First-principles data

Calculations on LiZnAsO4 [I-4] with r2SCAN yield a lowest ω_opt(Γ) (< 0 if imaginary) of 165.6 cm^-1.
With LDA, we obtain for In2RhY [Cmcm, orthorhombic] ((100)-plane biaxial strain: +1.6%) a theoretical electronic band gap of 0.00 eV.
Calculations on HHgCl3 [P-1, triclinic] with r²SCAN+D4 yield a lowest ω_opt(Γ) (< 0 if imaginary) of 19.21 cm^-1, an ε∞ (isotropic average) of 2.951 and a zero-frequency electronic refractive index (directional average) of 1.718.
Calculations on Sn2Sb2Te3Se2 [Cm] with r2SCAN (remark: doubtful: the cell and its end members may not have kept one structure) yield an excess enthalpy over a mechanical mixture of Cm Sn2Sb2Se5 and Cm Sn2Sb2Te5 of 21.20 meV per atom.
Calculations on CsScMnCl6 [P312] with MACE-MPA-0 (machine-learned potential) yield an atomic volume of 36.8 Å^3/atom.
Calculations on GaScO3 [Pcca, orthorhombic] with HSEsol+SOC yield an atomic volume of 11.3 Å^3/atom.
Calculations on ZnC4H4O4 [C2, monoclinic] with r²SCAN+D3(BJ)-ATM (remark: doubtful: it includes the strain energy of another functional's geometry) yield an E_form of -0.84 eV atom⁻¹.
With r2SCAN, we obtain for ordered Rb0.5K0.5TlS [Pm, monoclinic] a maximum phonon frequency at Γ (simulation cell) of 222.0 cm^-1 and an excess enthalpy over a mechanical mixture of P3m1 RbTlS and P3m1 KTlS of 0.832 meV per atom.
Calculations on Ga4MgO7 [C2/c, monoclinic] with r²SCAN+D3(BJ)-ATM yield a theoretical electronic band gap of 3.36 eV.
With PBEsol, we obtain for ordered Mg0.25Cd0.75Se0.25S0.25Te0.5 [Pm, monoclinic] (remark: doubtful) a static relative permittivity of 10.5.
Calculations on HgK2Te [Fm-3m, cubic] with PET-OMat-S+D3(BJ) (machine-learned potential) yield an E_form of -0.79 eV atom⁻¹.
With r2SCAN, we obtain for MgTiF6 [Fm-3m] (remark: without LO-TO splitting) a maximum zone-center phonon frequency (no LO-TO splitting) of 681 cm^-1.
Calculations on ordered In0.375Ga0.625N [P3m1, trigonal] with PET-OMat-S (machine-learned potential) yield an atomic volume of 13.4 Å^3/atom.
With evGW0@r²SCAN, we obtain for AlBP2 [Pmn21, orthorhombic] (ε = +2.4% along [001], all other strain components zero) a theoretical direct band gap of 1.636 eV.
With PET-OMAD-S (machine-learned potential), we obtain for KGeAs [P63mc] an elastic tensor component C44 of 20.83 GPa, a polycrystalline Poisson's ratio ν (Hill average) of 0.241, a longitudinal wave velocity of the polycrystalline aggregate of 3.945 km s⁻¹, a S-wave velocity of the polycrystalline material of 2.304 km s⁻¹ and a θD from the mean sound velocity of 254.4 K.
With PBEsol, we obtain for Ca2AsN3 [Cmc21, orthorhombic] a bulk modulus B of 108 GPa.